DFT results

LDA gives the (010) surface plane of TiTaGe<sub>2</sub> in Amm2, no. 38 (6.0 Å slab) a density of states within about 0.2 eV of the Fermi energy of 0.904 states/eV per atom.

PBEsol gives TiAl3-type Pd<sub>3</sub>In (remark: doubtful) a density of states within about 0.2 eV of the Fermi energy of 0.422 states/eV per atom.

PBE gives the (11-20) surface of TiMoC in P3m1 (6.0 Å film) a density of states within about 0.2 eV of the Fermi energy of 0.900 states/eV per atom.

PBE predicts that a (110) film of PdAu (about 10 Å thick ({100} on the underlying cubic axes), with Ag for the outermost Au) (remark: doubtful) has a density of states within about 0.2 eV of the Fermi energy of 0.761 states/eV per atom.

LDA gives the (11-20) surface plane of CoPd in R-3m, no. 166 (5.4 Å slab) a density of states within about 0.2 eV of the Fermi energy of 1.373 states/eV per atom, a near-E<sub>F</sub> spin polarization of -80.76 % and a largest atomic spin magnetic moment of 2.042 μB.

PBEsol gives the (0001) surface of MnFe2Ni9 in P-3m1 (6.1 Å film) a density of states within about 0.2 eV of the Fermi energy of 1.093 states/eV per atom, a near-E<sub>F</sub> spin polarization of -46.15 % and a largest atomic spin magnetic moment of 3.014 μB.

PBEsol gives a (100) thin film of VO<sub>2</sub> (vanadium dioxide) (t ≈ 11 Å, outermost O atoms replaced with S) a density of states within about 0.2 eV of the Fermi energy of 0.487 states/eV per atom, a near-E<sub>F</sub> spin polarization of 69.96 % and a largest atomic spin magnetic moment of 1.233 μB.

r²SCAN predicts that Ru<sub>5</sub>Rh in C2/m, no. 12 has a density of states within about 0.2 eV of the Fermi energy of 0.994 states/eV per atom.

PBEsol gives the (11-20) surface plane of Si<sub>2</sub>CGe in R3m, no. 160 (5.1 Å slab) a density of states within about 0.2 eV of the Fermi energy of 0.301 states/eV per atom.

BLYP gives the (110) surface plane of ordered Zr<sub>0.5</sub>Ti<sub>0.5</sub>N in P4/mmm, no. 123 (4.4 Å slab) a density of states within about 0.2 eV of the Fermi energy of 0.525 states/eV per atom.

PBE gives the (11-20) surface plane of ordered W<sub>0.5</sub>Mo<sub>0.5</sub>B<sub>2</sub> in R3m, no. 160 (6.0 Å slab) a density of states within about 0.2 eV of the Fermi energy of 0.419 states/eV per atom.

LDA predicts that the (100) surface plane of Co<sub>3</sub>Ni<sub>2</sub>Si<sub>10</sub> in C2/m, no. 12 (10.9 Å slab) has a density of states within about 0.2 eV of the Fermi energy of 0.374 states/eV per atom.